Simulation summary

We ran DFT-r2SCAN on the (110) surface of Ti2FeIr (space group P4/mmm) (4.2 Å film) (remark: doubtful) and found that its work function is 4.25 eV.